| compound | theory | remark | distance to the nearest Al atom at the step's foot [angstrom] | absolute value of the Hirshfeld magnetic moment at the step's foot [μ_B] |
|---|---|---|---|---|
| stepped Al(100) surface with a single Ni adatom at a close-packed step | r²SCAN+rVV10 | the adatom is metastable, as it's lower once it enters or rearranges the surface | 2.24 | 0.00 |